DFT results

| formula | symmetry | system | theory | remark | result |
|---|---|---|---|---|---|
| phosphorus-doped InSe with a dopant concentration of 10^18.22 cm⁻³, annealed at 600 °C after growth at 650 °C, an anion share of 1 and a hydrogen partial pressure of 10^0 bar | - | - | VASP (PBEsol with hybrid band edges) | - | log10 of the p-type carrier density in 1/cm³ 16.60 |
| half-Heusler HfPdSn | F-43m | (100) surface | r²SCAN+rVV10 | - | surface energy 2.01 J/m2 |
| GaP:Be (45% GaAs, [Be] = 10^19.15 cm⁻³, growth temperature 900 °C, anion share 0.5) | - | - | VASP (PBEsol with hybrid band edges) | - | log10 of the p-type carrier density in 1/cm³ 19.15; base-10 logarithm of the compensating charge per cubic centimeter 16.7; supersaturation Δμ -0.263 eV |
| Na4O7V2 | C2 | - | r2SCAN | - | V/N 15.1 Å^3/atom |
| CdTe (dopant: Na, doping density: 10^19.9/cm³, growth: 1000 °C at anion share 1) | - | - | VASP (PBEsol) | - | log10 of the p-type carrier density in 1/cm³ 19.52; base-10 logarithm of the compensating charge per cubic centimeter 19.09 |
| Ru(0001) surface with 1 added B and 2 added C (configuration 492450) | - | - | Our DFT code (PBEsol) | - | energy relative to the starting structure 0.43 eV |
| RaPdZn | P-6m2 | - | r2SCAN | - | ρ 7.85 g/cc; energy above the lowest-energy combination of other phases 0 meV atom⁻¹; energy of cohesion 2.80 eV/atom; Fermi-level density of states 0.44 per eV per atom |
| LaRh2B2 | Fddd | - | r2SCAN | - | ρ 8.06 g/cc; energy above the lowest-energy combination of other phases -9 meV atom⁻¹; energy of cohesion 6.20 eV/atom; Fermi-level density of states 0.38 per eV per atom |
| (100) CdPtSr surface | Pnma | - | PBE | - | electron work function 2.54 eV |
| CuAlO2–CuGaO2 alloy (20% CuGaO2) doped with Mg to 10^20.7 cm⁻³, grown at 1100 °C, anion share 0.6, copper share 1 and a hydrogen partial pressure of 10^−0.5 bar, with a post-growth anneal at 550 °C | - | - | Our DFT code (r²SCAN) | hydrogen from H2 or its compound with the anion, whichever gives it the lower chemical potential | log10 of the p-type carrier density in 1/cm³ 19.63; base-10 logarithm of the compensating charge per cubic centimeter 14.13; supersaturation Δμ -0.667 eV |
| C2Os3Re2Ti | P-6m2 | - | PBEsol | - | net magnetic moment μ 0.00 μ_B/atom |
| β-HNiZr | Cmcm | - | r²SCAN+rVV10 | - | ρ 7.38 g/cc; energy above the lowest-energy combination of other phases 82 meV atom⁻¹; energy of cohesion 4.88 eV/atom; Fermi-level density of states 0.45 per eV per atom |
| BaGe2Ir2 | I4/mmm | - | PBE | - | computed E_gap 0.00 eV |
| CaGe2LaRh2 | Pmma | - | r2SCAN | - | ΔE_f -0.87 eV/atom |
| (111) surface of palladium at 0 °C | - | - | Our DFT code (PBE) | - | lowest ΔE for place exchange with the second layer 0.00 eV; adsorption energy (ΔE_ads) for CO -2.03 eV; ν_M–CO (atop) 460 cm-1; ν_C–O (on-top CO) 2059 cm-1 |
| MgAl2Ge2Se6 | I-42m | - | r²SCAN+rVV10 | - | V/N 28.2 Å^3/atom |